We ran r²SCAN on the Σ5 symmetric tilt grain boundary in fcc Ir with boundary plane (310) and tilt axis [001] (T = 0 K, tension along the boundary normal with fixed in-plane cell, 44-site bicrystal 3.9 Å wide at its narrowest, 14 Å boundary separation, cutoff 450 eV, ε referenced to the clean bicrystal's length) (remark: not fully relaxed) and found that its radius of the largest empty sphere between nuclei at 18% strain is 3.2 Å and its largest lateral slip between neighbouring atoms at 18% strain is 3.4 Å.
When Bi occupying Al lattice sites at the Σ7 (321)[-111] symmetric tilt grain boundary in fcc Al (52-site bicrystal (narrowest width 4.9 Å, GBs 14 Å apart) with one Bi per 0.30 nm² of GB, stretched normal to the GB plane at 0 K with the lateral cell vectors frozen, strain defined with respect to the clean GB cell's length) is calculated with r²SCAN (remark: not fully relaxed), the radius of the largest empty sphere between nuclei at 30% strain is 3.5 Å and the largest lateral slip between neighbouring atoms at 30% strain is 3.2 Å.